{"compound": "CsCl-type ZnSc", "method": "DFT (LDA)", "density of electronic states g(E) within roughly 0.4 eV on either side of the Fermi level [states/eV per atom]": 0.891}
{"compound": "lithium lanthanum arsenide Li₃LaAs₂", "space_group": "P-3m1", "method": "DFT-HSE06", "remark": "without LO-TO splitting", "top zone-centre optical mode [cm⁻¹]": 413}
{"compound": "Hf-Ti-Al compound HfTiAl₂", "space_group": "P4/mmm", "method": "DFT-r2SCAN", "remark": "without LO-TO splitting", "top zone-centre optical mode [cm⁻¹]": 317}
{"compound": "Sc-Ir-Pd compound Sc₂IrPd", "space_group": "P4/mmm", "method": "DFT-PBEsol", "elastic-constant Debye temperature T_D [K]": 300.8}